First-principles data

At the DFT-PBE level, Mn4Sb12Tb (Im-3) shows an energy of formation of -0.09 eV per atom.
At the DFT-HSE06 level, a sheet of HfSeTe (remark: doubtful) shows an ionization potential of 5.05 eV.
At the PBE+D3 level, ordered In0.5Al0.5N (P3m1) (+1% biaxial strain in the (0001) plane) shows a computed band gap of 0.94 eV. As measured, In0.5Al0.5N (alloy, wurtzite, P63mc) has an optical gap of 2.56 eV (film, sputtered on sapphire, degenerate n-type 10^20-10^21 cm-3, Burstein-Moss shifted).
According to PET-MAD-S 1.6+D3(BJ) (machine-learned potential), ordered K0.5Rb0.5AuO2 (Amm2) (-2% biaxial strain in the (001) plane) has a volume of 19.4 Å³ per atom.
At the MACE-MPA-0 (machine-learned potential) level, Mn3SnC (Pm-3m) (-2.4% biaxial strain in the (111) plane) shows an energy relative to the unstrained cell of 9.346 meV/atom and a mean in-plane stress, positive in tension of -5.259 GPa.
At the PBE+D3(BJ) level, NbS3TeW (P3m1) (-1% biaxial strain in the (0001) plane) shows a strain normal to the (0001) plane of 0.606 %.
According to DFT (LDA), B2Ga2Mo (Imm2) (on the lattice of MoAl2B2) has a computed band gap of 0.00 eV.
At the DFT-r2SCAN level, ordered Ge0.25Sn0.75O2 (P312) shows a volume of 22.2 Å³ per atom.